Simulation summary

At the HSE06 ΔSCF on r²SCAN+rVV10 geometries level, an O atom (in CHO2; bonded to C, and to Ga of the surface; one of 2 alike) of reacted HCOOH (split into CHO2 (on Ga) and H (on O)) on β-Ga₂O₃ (010) surface without adsorbates (surface coverage 0.73 nm⁻²) (remark: not checked against measurements; the surface is metastable, as it has a lower form; other products may be lower) shows an O 1s core-electron binding energy shift (ΔCEBE) relative to O bound to C in an isolated HCOOH molecule of 0.01 eV.
At the DD-PBE0 on HSE06 geometries level, S on O's site next to a vacancy of Si in α-quartz SiO2 (P3221) (charge +1, spin 1/2, about C1 symmetry, nucleus: Si with 4 O at 1.58 to 1.82 Å, part of the defect, 5.61 Å from the atom with the most spin) (remark: this charge is never the stable one) shows a N↑ − N↓ in the atom's Voronoi cell of 0.000 electrons.
At the r²SCAN+rVV10 level, the band of the rock of CH3 bonded to three Mo (the higher in wavenumber of 2 such; one mode per cell) at the reacting site after the step Pt(MeCp)Me3 → Pt(MeCp)Me2* + Me* on Mo(110) with no preadsorbed species (1.1 nm² per periodic cell) (remark: not checked against measurements; other bonds also changed, which the equation doesn't show; the product may have lower forms) shows an absolute IR intensity A per cell (E-field perpendicular to the surface) of 0.1 km/mol.
According to a collision-limit estimate on CCSD(T)//PBE0-D3(BJ), the gas-phase reaction LaCp2(SiH3) → LaCp2 + SiH3 (remark: not checked against measurements; a large T1 diagnostic) has an upper limit of log10 k∞ (k∞ in s⁻¹) at 200 °C of -10.5, an upper limit of log10 k∞ (k∞ in s⁻¹) at 300 °C of -5.5 and an upper limit of log10 k∞ (k∞ in s⁻¹) at 400 °C of -1.9.
According to harmonic transition-state theory on rev-vdW-DF2, the reaction Al(N(CH3)2)2(CH3)* → Al(N(CH3)2)(CH3)* + N(CH3)2* on Al-terminated D023-ZrAl3(110) (remark: this method missed its lab check on barriers) has a log10 of the forward rate coefficient in s⁻¹ at 200 °C of 7.2, a log10 of the forward rate coefficient in s⁻¹ at 300 °C of 8.3, a log10 of the forward rate coefficient in s⁻¹ at 400 °C of 9.1, a log10 k_b (s⁻¹ per site, unit coverages) at 300 °C of 3.6 and a log10 of the reactive sticking probability at 300 °C of 0.0.
According to HSE06 on r²SCAN+rVV10 geometries, (Al, H)-codoped HfO₂ in the antipolar Pbca structure (6.25% cation and 3.12% anion substitution, respectively) (fully relaxed, single Hf₃₀Al₂O₆₂H₂ SQS) (remark: not checked against measurements) has a highest occupied energy level vs. that of the polar Pca2_1 polymorph, aligned on the anions of -0.02 eV and a conduction-band offset relative to the polar Pca21 phase (anion-aligned) of 0.00 eV.
At the r²SCAN ΔSCF on r²SCAN+rVV10 geometries level, an O atom (in a molecule with no bond to the surface; bonded to C and Si; one of 4 alike) of intact adsorbed Si(OEt)4 on β-Si3N4(0001) with 6.0 NH2 and 6.0 NH per nm² (coverage 0.67 per nm²) (remark: not checked against measurements) shows an O 1s core-level shift relative to O bonded to C and Si in gas-phase TEOS of -0.51 eV, an initial-state part of the O 1s shift (relative to O bonded to C and Si in gaseous Si(OEt)4) of 0.14 eV and a final-state (screening) part of the O 1s shift (relative to O bonded to C and Si in gaseous Si(OEt)4) of -0.65 eV.
At the r²SCAN on r²SCAN+rVV10 geometries level, a Ru atom (in O3Ru; bonded to 3 O, and to Ge of the surface) of reacted RuO4 (split into O2Ru (on Ge and Si), O (on Si) and O (on Ge and Si)) on OH/H-terminated Si₀.₅Ge₀.₅(100) (OH on Si and H on Ge of each dimer, alternating sides along the row) (surface coverage 0.82 nm⁻²) (remark: one random arrangement of the alloy; other products may be lower) shows a ground-state Bader charge of Ru of 1.03 e.
According to LAK on r²SCAN geometries, an O atom (neighbours Ga at 1.80 Å (which has 4 O), Ga at 1.86 Å (4 O), Zn at 2.05 Å (5 O); 3.01 Å from the defect) at an O vacancy (charge 0; the missing O was bonded to 1 In and 2 Ga; nearest metals Ga at 1.8 Å, In at 1.8 Å, Ga at 2.8 Å, Ga at 3.3 Å and Zn at 3.3 Å) in In-Ga-Zn oxide (amorphous, 1:3:2 metal atomic ratio) (remark: such values missed their lab check; a learned potential made the glass) has a ¹⁷O QCC (C_Q) of -3.99 MHz and a η (EFG) of 0.79.
According to LC-ωPBE-D3(BJ)/SMD//B3LYP-D4 with no outer waters, the aqueous conversion of [WO(C2H4NO2)(OH)2(H2O)] (distorted octahedral, doublet, ligand bound by 1 amine N and 1 carboxyl O) to [WO(C2H4NO2)(OH)2] (square pyramidal, doublet, ligand bound by 1 amine N and 1 carboxyl O) (balanced by liquid water; ligand, in any protonation state: glycinate) (remark: not checked against measurements) has a standard-state Gibbs free energy change (25 °C) of -5.2 kJ mol⁻¹.
According to harmonic transition-state theory on RPBE//rev-vdW-DF2, the reaction Ru(C2H4)Cp(CO)2* → RuCp(CO)2* + C2H4* on Ru(0001) (remark: the path may rise further; only an estimate, as no saddle converged) has a log10 k_b (s⁻¹ per site, unit coverages) at 300 °C of 2.2.
At the PBEsol ΔSCF on HSE06 geometries level, an O atom (bonded to 2 Si at 1.70 to 1.73 Å and 1 Zr at 2.31 Å; 3.8 Å from the defect's centre; 0.2 Å into the amorphous ZrO2 from the interface) at an O vacancy (charge +2; 3.1 Å into the amorphous SiO2 from the interface) in a stack of bilayer of a-ZrO₂ on top of a-SiO₂ (remark: atoms' shifts narrowly missed their lab check; one small model of the interface) shows a core-level shift (CLS) of O 1s from its mean binding energy inside the pristine (defect-free) amorphous ZrO₂ of 2.46 eV, an initial-state part of ΔE_B(O 1s) w.r.t. the mean E_B of interior sites in amorphous ZrO₂ with the defect absent of 1.40 eV and a final-state shift ΔE_FS(O 1s) vs. the mean line inside a-ZrO₂ without the defect of 1.06 eV.
At the PBEsol on HSE06+D3(BJ) geometries level, an O vacancy (charge 0; 1.8 Å into the amorphous SiO2 from the interface; nearest its centre are Si at 1.3 Å, Si at 1.6 Å and O at 2.2 Å) in a stack of amorphous SiO₂/monolayer MoS₂ stack (remark: atoms' shifts narrowly missed their lab check; one small model of the interface) shows a defect-induced initial-state Si 2p core-level shift for one atom 1.3 Å from the defect center of -0.33 eV, a defect-induced initial-state Si 2p core-level shift for one atom 1.6 Å from the defect center of -0.32 eV, a defect-induced initial-state O 1s core-level shift for one atom 2.2 Å from the defect center of -0.03 eV, a defect-induced initial-state O 1s core-level shift for one atom 2.4 Å from the defect center of 0.05 eV, a defect-induced initial-state O 1s core-level shift for one atom 2.6 Å from the defect center of -0.04 eV and a defect-induced ΔE_B(O 1s) (initial state, averaged over 2 atoms 2.7 Å from the defect center, lower of 2 distinct values there) of -0.11 eV.
At the r²SCAN ΔSCF level, a Ti atom (bonded to 1 O at 2.01 Å and 6 N at 2.17 to 2.24 Å; bonded to the added O; 2.5 Å into the electrode from the electrode's outer plane that the polarization points away from) at interstitial O (2.6 Å into the electrode from the electrode's outer plane that the polarization points towards) in a stack of TiN(111)/o-Hf₀.₅Zr₀.₅O₂/TiN(111) capacitor (remark: atoms' shifts narrowly missed their lab check; one small model of the interface; a lower structure may be missing; the stack's own moments are left out) shows a Fermi-level-referenced Ti 2p3/2 binding energy (calibrated with one measured line) of 455.48 eV and an E_B(Ti 2p) − mean E_B(Ti 2p, defect-free electrode interior) of 0.36 eV.
At the r2SCAN level, an oxygen divacancy in zircon-type HfSiO₄ (charge -2, atom: O with 1 Si at 1.58 Å and 1 Hf at 2.01 Å, 4.2 Å from the defect) (remark: the vacancy's electrons may be shared out unevenly) shows a ground-state Bader charge of O of -1.49 e and a shift in the QTAIM atomic charge of O from its value in the defect-free crystal of -0.01 e.
At the PBEsol ΔSCF on r²SCAN+rVV10 geometries level, an O atom (in C4H13N2OSn; bonded to H and Sn) of the adsorbed product of the step O-Sn(NMe2)3* + H2O → O-Sn(NMe2)2(OH)* + HNMe2 (earlier: Sn(NMe2)4 binds at O-H and loses NMe2 as HNMe2) on hydroxylated bixbyite In₂O₃(111) substrate with 3.4 × 10¹⁴ bridging OH groups/cm² (surface coverage 0.56 nm⁻²) (remark: not checked against measurements; the product may have lower forms) shows an O 1s binding energy shift relative to O bonded to 2 H in gas-phase H₂O of -4.70 eV.
According to r²SCAN+rVV10, a surface Zr atom (bonded to 6 O, and to N of the adsorbate; 1.5 Å below the adsorbate-free surface's top heavy atom) beside the adsorbed product of the step O-Hf(NMe2)3* + H2O → O-Hf(NMe2)2(OH)* + HNMe2 (earlier: Hf(NMe2)4 binds at O-H and loses NMe2 as HNMe2) on hydroxyl-covered monoclinic ZrO₂(1̄11) with a bridging OH density of 4.5 × 10¹⁴ cm⁻² (surface coverage 0.75 nm⁻²) (remark: the product may have lower forms) has a minimum Zr–O bond length of 2.08 Å, a maximum Zr–O bond length of 2.31 Å and a surface–adsorbate Zr–N bond length of 2.44 Å.
At the PBEsol on HSE06 geometries level, a vacancy on the O sublattice complexed with an Y substitutional on Al in alpha-Al₂O₃ (R3̄c) (charge -1, spin 1/2, about C1 symmetry, nucleus: Al with 5 O at 1.82 to 2.05 Å, 2.7 Å from the atom with the most spin) shows a quadrupole coupling constant C_Q(²⁷Al) of -9.92 MHz and a N↑ − N↓ in the atom's Voronoi cell of 0.203 electrons.
At the PBEsol ΔSCF on r²SCAN+rVV10 geometries level, an S atom (bonded to H and C, and to Ge of the surface) of intact adsorbed BuSH on bare Ge(100) in the p(2×2) buckled-dimer reconstruction (surface coverage 0.78 nm⁻²) (remark: its lab check passed, but had no case like this; less sure, as electrons probably drifted into a level that the hole pulls down) shows a S 2p3/2 core-level binding energy (CLBE, from the surface's pre-adsorption vacuum level, aligned to one measured peak) of 168.86 eV.
According to PBE0-D3(BJ)/SMD//B3LYP-D4, the wet-etch step in which aqueous NH₂O⁻ cleaves the SiC or SiCO model cluster SiF₃-CH₂SiH₃ at the Si-C bond (3 additional explicit water molecules, 1 M etchant, associative mechanism) (remark: this method missed its lab check) has a relative Gibbs energy of TS4 (hydrogen transfer, 25 °C, separated reactants taken as zero) of 75.9 kJ mol⁻¹, a free energy ΔG of the fourth reaction intermediate referenced to infinitely separated reactants (adduct, 25 °C) of -16.2 kJ mol⁻¹, a Gibbs energy of the fifth transition state relative to the separated reactants (Si-C breaks and H transfer, 25 °C) of 45.6 kJ/mol and a product-complex free energy at 25 °C, referenced to the free reactants of -124.1 kJ mol⁻¹.
At the r2SCAN level, a Zn atom (bonded to 4 O; 3.66 Å from the defect) at an O vacancy holding one H (charge +1; as H on metal; the missing O was bonded to 3 In and 1 Zn; nearest metals In at 2.0 Å, Zn at 2.3 Å, In at 2.4 Å, In at 2.5 Å and Zn at 2.8 Å) in In-Ga-Zn oxide (amorphous, 2:1:3 metal atomic ratio) (remark: not checked against measurements; a learned potential made the glass; without the cell's charged background, about 0.2 eV higher per unit of positive charge; with the core hole its sign may differ) shows an initial-state Zn 1s core-level binding energy shift relative to the Zn average in the defect-free film of -0.08 eV and an initial-state ΔBE(Zn 1s) vs. the same atom without the defect of 0.01 eV.
According to PBEsol on rescaled r²SCAN geometries, the B interstitial in Al₃Nb (I4/mmm) (in equilibrium with B₂H₆ and H₂ at 1 bar each, compound phases excluded) (remark: not checked against measurements) has a log₁₀ solubility of B (B/host atomic ratio) at 100 °C of -14.8, a log₁₀ solubility of B (B/host atomic ratio) at 400 °C of -6.2 and a log₁₀ solubility of B (B/host atomic ratio) at 800 °C of -2.0.
At the r2SCAN level, PdCu (Pm3̄m) (tensile loading in the [100] direction, uniaxial stress state) (remark: past the first instability in r2SCAN) shows a true stress at 3.1% elongation of 1.33 GPa, a true stress at 3.8% elongation of 1.45 GPa, a true stress at 4.4% elongation of 1.55 GPa, a true stress at 5% elongation of 1.60 GPa, a true stress at 5.6% elongation of 1.64 GPa and a true stress at 6.2% elongation of 1.65 GPa.
According to r2SCAN, a Zn atom (bonded to 4 O; 3.29 Å from the defect) at an O vacancy with one H 2.7 Å away (charge -1; as H on metal; the missing O was bonded to 1 Ga and 2 Zn; the metals nearest to the vacant site are Ga at 1.4 Å, Zn at 1.8 Å, Ga at 2.9 Å, Zn at 3.4 Å and Ga at 3.7 Å) in amorphous InGaZnO4 of low density (5.53 g/cm³) (remark: not checked against measurements; a learned potential made the glass; metals trap two of the electrons, and in HSE06 such forms are almost never as stable as charge +1; without the cell's charged background, about 0.2 eV higher per unit of positive charge; with the core hole its sign may differ) has an initial-state Zn 1s core-level binding energy shift relative to the Zn average in the defect-free film of 0.00 eV and an initial-state ΔBE(Zn 1s) vs. the same atom without the defect of 0.27 eV.
According to rev-vdW-DF2, an ordered monolayer of the alkyne C12H5F17 (R-C≡CH → RCC* + ½ H2, R = 1H,1H,2H,2H-perfluorodecyl) on bare (100)-oriented copper surface (packing density 2.63 molecules/nm², 1 per supercell) has a gauche defect count of the molecular tails of 0 per cell, an average number of bonds anchoring the adsorbate to the surface of 6 per molecule and a mean C_ads–Cu_surf bond length of 2.12 Å.
According to LDA, polar orthorhombic (Pca21) Hf0.5Zr0.5O2 with Ag on 6.25% of the cation sites and compensating vacancies on 4.69% of the O sites (stress-free, one quasi-random Hf15Zr15Ag2O61 cell, lowest unconstrained path found for polarization reversal in 32 formula units) (remark: not checked against measurements; its saddle is one of uniform reversal) has an activation barrier for ferroelectric switching of 14.1 meV per formula unit.
At the optB86b-vdW on r²SCAN geometries level, interstitial Li diffusion in Ti (P6₃/mmc) (remark: not checked against measurements; a lower path may be missing) shows a solution energy at the highest saddle point, relative to bulk Li of 2.92 eV.
According to r2SCAN, an O atom (bonded to 4 Zn; 3.73 Å from the defect) at an O vacancy (charge 0; the missing O was bonded to 1 Ga and 2 Zn; nearest metals Ga at 1.5 Å, Zn at 1.7 Å, Zn at 2.2 Å, Zn at 3.1 Å and Zn at 3.2 Å) in In-Ga-Zn oxide (amorphous, 1:1:4 metal atomic ratio) (remark: such values missed their lab check; a learned potential made the glass) has a ¹⁷O QCC (C_Q) of -2.31 MHz and a η (EFG) of 0.53.
According to r²SCAN+rVV10, a regular Si-N bond near the interface of Si3N4 on the polar faces of Al0.25Ga0.75N (1.1 Å into the amorphous Si3N4 from interface 2, the N face, (000-1), of Al0.25Ga0.75N against Si3N4, total charge 0, reaction: Si-N + H2O → Si-OH + H-N) (remark: one path at one site in one model; the bonds that change differ from those named; an end point may not be fully relaxed; may include a change elsewhere in the stack; not checked against measurements) has an energy change from the isolated neutral site and gaseous H₂O to the initial state of -0.39 eV.
According to RPBE//rev-vdW-DF2, the reaction SiH3N(CH3)2* → N(CH3)2* + SiH3* on Si-terminated tetragonal MoSi2(112) precovered with 3.6 (Cp) per nm² (slab cell with a surface area of 1.65 nm²) (remark: the layer rearranges into a higher form than its reference, and a lower one may exist; the search may have missed a lower arrangement of the layer) has a TS energy vs. gas-phase reactant of 2.89 eV.
According to ωB97M-V//ωB97X-D3(BJ), the homogeneous gas reaction in which Sn(CH₃)₄ and BH₃ swap ligands to yield SnH(CH₃)₃ and BH₂CH₃ has an Eckart tunnelling correction κ for the highest-energy TS at 100 °C of 1.1, an Eckart tunnelling correction κ for the highest-energy TS at 200 °C of 1, an Eckart tunnelling correction κ for the highest-energy TS at 300 °C of 1 and an Eckart tunnelling correction κ for the highest-energy TS at 400 °C of 1.
According to r2SCAN, polar orthorhombic (Pca21) Hf0.75Zr0.25O2 with Ga on 12.5% of the cation sites and compensating vacancies on 3.12% of the O sites (stress-free, one quasi-random Hf21Zr7Ga4O62 cell, uniform polarization reversal with the polar and spacer layers swapping roles) (remark: the same calculation in r2SCAN+rVV10 missed its lab check; real films switch at far lower fields) has an intrinsic E_c from the steepest slope of the path (forward) of 16.7 MV/cm and an intrinsic E_c from the steepest slope of the path (backward) of 5.3 MV/cm.